First-principles data

1. LuLi3At6 in P312, no. 149, wavelength: 193: HSE06 refractive index at 193 nm on HSE06's bands 2.36, birefringence at 193 nm on HSE06's bands 0.172
2. TeO3 in R-3c, wavelength: 193: HSE06 refractive index at 193 nm on HSE06's bands 1.96, birefringence at 193 nm on HSE06's bands 0.184
3. Bi2O2S in Pnnm, wavelength: 193: HSE06 refractive index at 193 nm on HSE06's bands 1.80, birefringence at 193 nm on HSE06's bands 0.421
4. Bi3LuO6 in R3, no. 146, wavelength: 193: HSE06 refractive index at 193 nm on HSE06's bands 2.63, birefringence at 193 nm on HSE06's bands 0.271
5. Tl3MoF6 in I4/m, wavelength: 193: HSE06 refractive index at 193 nm on HSE06's bands 2.09, birefringence at 193 nm on HSE06's bands 0.061
6. MgPdO3 in R-3, wavelength: 193: HSE06 refractive index at 193 nm on HSE06's bands 1.16, birefringence at 193 nm on HSE06's bands 0.359
7. NiAs-type MgS, wavelength: 193: HSE06 refractive index at 193 nm on HSE06's bands 3.82, birefringence at 193 nm on HSE06's bands 0.106
8. Mn2CdPb2Se3Br4 in C2/m, no. 12, wavelength: 193: HSE06 refractive index at 193 nm on HSE06's bands 1.80, birefringence at 193 nm on HSE06's bands 0.309